When delta-Ni2Al3 is calculated with OFR2, the DOS within ~0.4 eV of E_F is 0.276 states/eV per atom. We ran vdW-DF3-opt1 on TiMo3S2Se6 [P3m1] (-3% biaxial strain in the (0001) plane) and found that its DOS within ~0.4 eV of E_F is 0.202 states/eV per atom. We ran rVV10 on trigonal VSSe [No. 156] (at the lattice parameters of HfSSe) and found that its DOS within ~0.4 eV of E_F is 0.594 states/eV per atom, its degree of spin polarisation around E_F is 35.70 % and its maximum site-projected spin moment is 1.247 Bohr magnetons. When Ta9Sn2Pb [C2/m] is calculated with HSE, the DOS within ~0.4 eV of E_F is 0.579 states/eV per atom. When Ti6HfNb2In3 [Cmmm] (-1.2% biaxial strain in the (001) plane) is calculated with HSE, the DOS within ~0.4 eV of E_F is 0.742 states/eV per atom, the strain energy E_s is 2.833 meV atom⁻¹ and the avg. in-plane stress (+ = tension) is -1.974 GPa. We ran GGA-PBEsol on trigonal Ni9InSb2 [No. 164] and found that its DOS within ~0.4 eV of E_F is 0.666 states/eV per atom, its isotropic shear modulus μ (Hill approximation) is 86.83 GPa, its Young's modulus E in the Hill approximation is 226.2 GPa, its maximum zone-centre phonon frequency ω_max of the modelled cell is 267.8 cm-1, its mixing energy relative to Ni3In and Ni3Sb in the Pm-3m structure is -34.58 meV atom⁻¹ and its Voigt-Reuss-Hill Poisson ratio ν_VRH is 0.302. We ran HSE on monoclinic HfZr3Zn2N2 [No. 8] and found that its DOS within ~0.4 eV of E_F is 0.346 states/eV per atom and its mixing energy relative to Hf2ZnN and Zr2ZnN in the R-3m structure is -2.522 meV atom⁻¹. We ran vdW-DF3-opt2 on monoclinic Sc6AlGaSi4 [No. 12] and found that its DOS within ~0.4 eV of E_F is 0.561 states/eV per atom and its mixing energy relative to Sc3AlSi2 and Sc3GaSi2 in the Immm structure is 0.096 meV atom⁻¹. When tetragonal Pd2CuIn [No. 139] is calculated with LAK, the DOS within ~0.4 eV of E_F is 0.254 states/eV per atom. We ran LAK on monoclinic TaNb5C3 [No. 8] and found that its DOS within ~0.4 eV of E_F is 0.400 states/eV per atom. When rhombohedral Mo3PtSe8 [No. 148] is calculated with r²SCAN, the DOS within ~0.4 eV of E_F is 0.272 states/eV per atom, the degree of spin polarisation around E_F is -53.63 % and the maximum site-projected spin moment is 1.587 Bohr magnetons. We ran HSE on tetragonal ZrWMo2Si8 [No. 123] and found that its DOS within ~0.4 eV of E_F is 0.159 states/eV per atom, its isotropic shear modulus μ (Hill approximation) is 170.3 GPa, its Young's modulus E in the Hill approximation is 398.1 GPa, its elastic stiffness coefficient c11 is 374.3 GPa, its elastic stiffness coefficient c12 is 120.9 GPa and its elastic stiffness coefficient c13 is 94.52 GPa.